{"formula": "fluorinated wurtzite ZnO(10-10) with 11.9 F per nm²", "case": "Mo atom (bonded to 6 F, and to O of the surface) of intact adsorbed MoF6, adsorbate coverage of 0.75 per nm²", "xc": "r²SCAN+rVV10", "remark": "the surface is metastable, as it has a lower form; partly dissociated, with a bond stretched by over 18%; at best metastable, as a reacted form is lower; a bond of the surface opens", "shortest bond length Mo-F [Å]": 1.84, "longest bond length Mo-F [Å]": 2.26, "bond length Mo-O (to the surface) [Å]": 1.70, "height above the adsorbate-free surface's top heavy atom [Å]": 0.3}